{"compound": "amorphous HfO2 with a surface OH density of 6.7 nm⁻²", "system": "surface Hf atom (bonded to 6 O and H, and to Si of the adsorbate; 1.6 Å below the adsorbate-free surface's top heavy atom) beside intact adsorbed SiH2, θ = 0.84 nm⁻²", "method": "r²SCAN ΔSCF on r²SCAN+rVV10 geometries", "remark": "its lab check passed, but had no case like this; one small patch, and a learned potential made the glass; at best metastable, as a reacted form is lower; a bond of the surface opens; less sure for a transition metal in a compound", "Hf 4f7/2 relative binding energy (substrate line set to zero) [eV]": -0.46, "initial-state component of the Hf 4f7/2 binding energy shift with respect to the substrate line [eV]": -0.28, "final-state term of ΔEB(Hf 4f7/2) relative to the substrate peak [eV]": -0.18}